First-principles data

With r2SCAN+rVV10 shifted to the HSE06 gap, we obtain for Sr2SnS4 [No. 14] a refractive index at 589 nm (along b) of 2.36, a refractive index at 589 nm (at 16° from a) of 2.36 and a refractive index at 589 nm (at 37° from c) of 2.42.